Computed values

Formula	System	Method	Remark	Result
interstitial hydrogen near the interface of a pseudomorphic Si$_{0.5}$Ge$_{0.5}$ layer on Si(001)	7.4 Å into the Si0.5Ge0.5 from interface 1, bonded to 1 Ge + 1 Si at charge +1, bonded to 1 Si at charge -1	HSE06	one site in one model; one charge is only metastable; this method missed its lab check	vertical level above valence band of Si0.5Ge0.5 (charge 0 to -1) 0.05 eV; relaxation energy after the vertical transition (charge 0 to -1) 0.12 eV; mass-weighted displacement ΔQ between the charge states (0/-1) 1.8 amu^½ Å
an O vacancy near the interface of HfO2/SiO2 on Si0.5Ge0.5(001) strained to Si	0.1 Å into the amorphous SiO2 from interface 1, the upper (001) face of Si0.5Ge0.5 against SiO2, at a site bonded to 2 Si	HSE06	one site in one model; one charge is only metastable; this method missed its lab check; includes rebonding	vertical level above valence band of Si0.5Ge0.5 (charge -1 to 0) -0.03 eV; relaxation energy after the vertical transition (charge -1 to 0) 2.78 eV; mass-weighted displacement ΔQ between the charge states (0/-1) 11.8 amu^½ Å